Calculated properties

compound; symmetry; system; functional; remark; result
InGaSbAs; P3m1; -; optB88-vdW; -; mean atomic volume 30 Å^3/atom
ZrGa2; P6/mmm; -; N12-SX; -; theoretical band gap 0.0 eV
Al3In2N5; R3m, no. 160; +2% (0001) biaxial strain, out-of-plane dimension fixed; DD-RSH-CAM; -; theoretical lowest direct band-gap energy E_dir 2.436 eV
CdMg2S2O; Cm; -; r2SCAN+D3(BJ); -; electron band mass 0.26 m_e
Cd5MgS4SeTe; Pm, no. 6; -; r²SCAN; -; "D_calc 4.724 g/cm³; mean distance to the closest neighbouring atom 2.558 angstrom; a 5.967 angstrom; b 4.250 angstrom; cell length c 12.77 angstrom; cell angle beta (conventional cell) 90.16 deg"
Pd2S5SeSn2; Cm, no. 8; -; LDA; doubtful: it includes the strain energy of another functional's geometry; ΔE_mix vs. C2/m PdSnSe3 and C2/m PdSnS3 1.070 meV/atom
Ag5Ni2; C2/m, no. 12; -; GGA-PBEsol; -; B0 139 GPa
GeV5; Cmmm, no. 65; -; r²SCAN; -; "D_calc 6.801 g/cm³; mean distance to the closest neighbouring atom 2.557 angstrom; a 4.134 angstrom; b 12.31 angstrom; cell length c 3.141 angstrom; average first-shell bond length around the V site 2.737 angstrom"
S5Sn4; I4/m, no. 87; -; mBEEF; -; theoretical band gap 0.0 eV
CsLiCu2Br4; I222; +1% uniaxial strain along [100]; r²SCAN; -; "energy difference ΔE with respect to the unstrained lattice 0.150 meV/atom; uniaxial normal stress (compression negative) 0.149 GPa"
Sc4S4TeSe; C2/m; -; GGA-PBEsol; -; electron band mass 0.56 m_e
Al2Ru; Pmmm, no. 47; -; HSE; -; mean atomic volume 14 Å^3/atom
FeB-type SiTi; Pnma, no. 62; (001) biaxial strain, ε = -1%; HSE; -; N(E) within ~0.2 eV of EF 0.172 states/eV per atom
CuPd2Pt; P4/mmm, no. 123; -; GGA-PBEsol; -; "elastic stiffness c13 190.9 GPa; elastic stiffness c33 240.6 GPa; elastic stiffness c44 95.12 GPa; νH 0.366; speed of sound (longitudinal, polycrystalline) 4.604 km s⁻¹; polycrystalline shear wave velocity 2.118 km s⁻¹"
Se3TeTi2; P-6m2, no. 187; -; MS2; -; N(E) within ~0.4 eV of EF 0.542 states/eV per atom
AuSiTiZn; Pmmm, no. 47; -; SG4; without LO-TO splitting; ω_max(Γ) 332 cm⁻¹
GaInSe2; Pmn2_1, no. 31; -; N12; doubtful: it relaxed to a cell whose proportions differ from the given one's by over 8%; B0 22 GPa
Cd2SSe3Zn2; P3m1, no. 156; -; HSE; -; theoretical lowest direct band-gap energy E_dir 1.854 eV
AlBaCa2; P4/mmm, no. 123; -; r²SCAN; -; mean atomic volume 38 Å^3/atom
IrMoPt8; P4/m, no. 83; -; GGA-PBEsol; -; "N(E) within ~0.4 eV of EF 0.963 states/eV per atom; GH 121.7 GPa; Hill-averaged Young's modulus 322.0 GPa; maximum phonon frequency at Γ (simulation cell) 196.9 cm⁻¹; ΔE_mix vs. I4/m IrPt4 and I4/m MoPt4 -26.82 meV/atom; νH 0.322"
Cu2ZnSiS2Se2; Fmm2; -3% biaxial strain in the (001) plane; r²SCAN; -; mean atomic volume 19 Å^3/atom
Br6CsW; R-3m, no. 166; (0001) biaxial strain, ε = +1.5%; GGA-PBEsol; -; "N(E) within ~0.2 eV of EF 1.247 states/eV per atom; energy difference ΔE with respect to the unstrained lattice 1.078 meV/atom; direction-averaged in-plane stress σip (positive for tension) 0.273 GPa"
AgBr3Cl3Na2Tl; P1, no. 1; -; LDA; -; E_f -1.2 eV atom⁻¹
AlSiO3; P-31m; -; LAK; -; E_f -3.0 eV atom⁻¹
TaTiGe; P-62m; -; MACE-MPA-0 (machine-learned potential); -; mean atomic volume 16 Å^3/atom
Hg2SnSiP4; I-4; -; GGA-PBEsol; -; mean atomic volume 23 Å^3/atom
Al2Ti3Zn; P4/mmm, no. 123; -; MACE-MPA-0 (machine-learned potential); -; mean atomic volume 16 Å^3/atom
Cl6In2MgPb; R3, no. 146; -; DD-RSH-CAM; -; theoretical lowest direct band-gap energy E_dir 4.936 eV
I2Lu2Pb; R-3m, no. 166; (0001) biaxial strain, ε = -1.5%; HSE06+D3(BJ); -; "theoretical lowest direct band-gap energy E_dir 0.910 eV; energy difference ΔE with respect to the unstrained lattice 3.850 meV/atom; direction-averaged in-plane stress σip (positive for tension) -1.229 GPa"
AlGaZn2; C2/m, no. 12; -; r²SCAN; -; "a 9.320 angstrom; b 2.808 angstrom; D_calc 6.100 g/cm³; mean distance to the closest neighbouring atom 2.764 angstrom; cell angle beta (conventional cell) 99.74 deg"
SSeTe2Zn4; Cm, no. 8; -; r²SCAN; -; electron band mass 0.15 m_e
ErPPt; F-43m, no. 216; -; SOGGA11; -; "N(E) within ~0.2 eV of EF 2.468 states/eV per atom; average electron speed at the Fermi level 0.585 10⁵ m/s; spin polarization near the Fermi level -93.05 %; elastic stiffness c11 145.4 GPa; elastic stiffness c12 76.65 GPa; elastic stiffness c44 -14.90 GPa"